crystal & space group & case & theory & surface energy [J m⁻²] \\
\hline
ReRuB2 (10-10) surface & #187 & - & DFT-r2SCAN & 2.89 \\
Li2AgAu & Fm-3m & (111) surface & DFT-PBEsol & 0.88 \\
Ag3CdIn4 (10-11) surface & #166 & - & r2SCAN+rVV10 & 0.58 \\
Ni3Zn3Ge4 (110) surface & #229 & NSP calculation & DFT-r2SCAN & 1.16 \\
Na2MoO4 & Fd-3m & (100) surface & DFT-r2SCAN & 0.52 \\
Ca6PbN2Se (110) surface & #225 & - & DFT-r2SCAN & 0.90 \\
TeSe2 (110) surface & #5 & - & r2SCAN+rVV10 & 0.26 \\
YIrO5 (100) surface & #15 & - & DFT-r2SCAN & 0.48 \\
MgWMoN4 & P2/m & (101) surface & DFT-r2SCAN & 2.77 \\
Mg4Ti5N9 (310) surface & #12 & - & DFT-r2SCAN & 1.25 \\
magnesium ferrite (210) surface & #227 & - & r2SCAN+U & 1.53 \\
Ca3Mg6SnGeSi3 & P63 & (11-20) surface & DFT-r2SCAN & 0.86 \\